PBEsol+D3 run on CsO3Br in R3m, No. 160, (11-20) surface, 16.1 Å thin film finished: ionization potential = 6.2 eV
EV93 run on MnBr2 in P63mc, sheet, 1 layer finished: ionization potential = 5.7 eV
r2SCAN run on Cd3ZnS3Te in P3m1, No. 156, (11-20) surface, 6.2 Å thin film finished: ionization potential = 5.9 eV
r2SCAN run on MgHgZn2S4 in R3m, No. 160, (11-20) surface, 7.8 Å thin film finished: ionization potential = 6.1 eV
r²SCAN+D3(BJ) run on ordered Sb2S1.5Se1.5 in Pmc21, No. 26, 2D form, 1L nanosheet (remark: doubtful) finished: ionization potential = 5.6 eV
PBEsol run on SrMg2As2 in P-3m1, No. 164, (10-11) surface, 16.9 Å thin film finished: ionization potential = 3.8 eV
r²SCAN+SOC run on CdZn3S2Te2 in P3m1, No. 156, (11-20) surface, 10.3 Å thin film finished: ionization potential = 5.4 eV
HSE06 run on CdInSbS in R3m, No. 160, (11-20) surface, 8.8 Å thin film finished: ionization potential = 5.5 eV
r2SCAN run on SnGeSi4 in I-4m2, No. 119, (100) surface, H-terminated 6.0 Å slab finished: ionization potential = 4.7 eV
HSE06@PBE run on InGa3P2As2 in Cm, No. 8, (010) surface, 10.0 Å thin film finished: ionization potential = 5.5 eV
HSE06 run on wurtzite MgS, (11-20) surface, 6.0 Å thin film finished: ionization potential = 6.9 eV
r2SCAN run on Hf3ZrSe6Te2 in Cm, No. 8, 2D form, 2-layer finished: ionization potential = 5.2 eV
HISS run on Mg2Zn2Se3Te in Cm, No. 8, (010) surface, 10.4 Å thin film finished: ionization potential = 6.7 eV
WC run on LaPbO2Cl in P21/m, No. 11, (010) surface, 8.2 Å thin film finished: ionization potential = 5.1 eV
r²SCAN+rVV10 run on BaAgBiTe3 in P21/m, No. 11, (010) surface, 9.0 Å thin film finished: ionization potential = 4.8 eV
r2SCAN run on CsAlTe2 in I4/mcm, No. 140, (100) surface, 13.5 Å thin film finished: ionization potential = 5.4 eV